We ran PET-OMat-S (machine-learned potential) on Nb4CN3 [Pm-3m] and found that its volume is 11.2 Å³ per atom.
We ran DFT (PBEsol) on a (11-20) slab of ScInN2 (approximately 7 Å thick) and found that its lattice constant a is 5.461 Å, its lattice constant b is 6.124 Å, its mean distance to the nearest neighbour is 2.055 Å and its height between the outermost atoms is 5.448 Å.
We ran DFT (PBE) on LiSc2Ga2 [P4/mbm] and found that its energy of formation is -0.45 eV per atom.
We ran DFT (PBE) on a (110) slab of HfSnS4 (~8 Å thick ({100} of the parent cubic lattice), outermost S replaced by Te) and found that its electron affinity is 5.34 eV.
When CuPt-type Ga2AsSb is calculated with MS2 (remark: doubtful), the density of states within about 0.4 eV of the Fermi level is 0.035 states/eV per atom.
When NbCr2Ga [Ama2] is calculated with DFT (PBEsol), the mean distance from Nb to its 14 nearest neighbours is 2.768 Å.
We ran PET-OMAD-S (machine-learned potential) on the Sn_Sc defect in ScCu2InO4 [P-3m1] (1/4 substitution) and found that its substitution energy is 5.97 eV.
We ran DFT (PBEsol) on the V_P^{×} defect in AlGa3PAs2Sb [P1] (32-atom cell, μ_i = μ_i(pure element)) and found that its defect formation energy is 3.15 eV.
We ran HSE06+D3(BJ) on a sheet of Sn2GeSe6 [C2/m] (2 layers) and found that its computed band gap is 0.87 eV.
We ran DFT (PBE) on Mg8Si3Ge [Pm-3m] and found that its transverse speed of sound in a polycrystal is 4.469 km/s and its elastic Debye temperature is 526.2 K.
When the (110) face of iron monoaluminide (FeAl) [Pm-3m] (film thickness 10.1 Å) is calculated with DFT (PBE), the work function is 4.38 eV.
When the (11-20) face of PtCu [P-6m2] (film thickness 8.2 Å) is calculated with PW91, the density of states within about 0.2 eV of the Fermi level is 0.789 states/eV per atom.
When InTe [R3m] is calculated with r²SCAN+D3(BJ), the lattice constant a is 4.318 Å and the lattice constant c is 26.71 Å.
We ran DFT-LDA on the (110) surface of FeCoPtNi [P4mm] (5.5 Å film) and found that its work function is 5.32 eV.
We ran PW91 on the C_i^{×} defect in TaNbC2 [R-3m] (28-atom cell, μ_i = μ_i(pure element)) (remark: doubtful: it includes the strain energy of another functional's geometry) and found that its defect formation energy is 5.58 eV.
When a (10-10) film of GaN (about 8 Å thick, with In for the outermost Ga) is calculated with DFT (PBEsol), the electron affinity is 4.52 eV.
We ran vdW-DF-cx on WMoIrCu5 [Amm2] (remark: doubtful: it includes the strain energy of another functional's geometry) and found that its energy of formation is 0.24 eV per atom.
When the Sb_Ge defect in GeSi5 [P-1] (1/4 substitution) is calculated with DFT (PBEsol), the lattice constant a is 3.896 Å, the lattice constant b is 6.752 Å, the lattice constant c is 10.25 Å, the mean distance from the doped site to its 4 nearest neighbours is 2.575 Å and the change in volume per atom is 1.364 %.
When the (100) face of Hf4CN [Cmmm] (film thickness 7.6 Å) is calculated with DFT-LDA, the work function is 3.33 eV.
When the (100) face of dimanganese antimonide (Mn2Sb) [P4/nmm] (film thickness 7.7 Å) is calculated with PET-OMat-S (machine-learned potential) (remark: not the ground state), the surface energy is 1.01 J/m².
We ran LDA (VWN) on FeCoMn2 [F-43m] and found that its density of states within about 0.2 eV of the Fermi level is 1.313 states/eV per atom, its mean Fermi velocity is 1.667 10⁵ m/s, its spin polarisation near the Fermi level is 53.06 % and its largest spin moment on one atom is 2.464 μB.
We ran DFT (PBE) on the (11-20) face of Ga4AlSb5 [R3m] (film thickness 6.6 Å) (remark: doubtful: the gap is so narrow that the bands may be crossed or inverted) and found that its computed smallest direct gap is 0.448 eV. When Al0.2Ga0.8Sb (alloy, F-43m) is measured, the band gap is 0.94 eV (300 K, cast ingot, p-type 8.6e17 to 2.8e18 cm-3, optical).
We ran DFT (PBEsol) on the (11-20) face of InAl2N2P [P3m1] (film thickness 3.5 Å) and found that its ionization potential is 5.78 eV.
We ran DFT (PBEsol) on aluminum antimonide (AlSb) (remark: doubtful) and found that its static permittivity is 13.3. In the lab, AlSb (F-43m) shows a static permittivity of 11 (zincblende).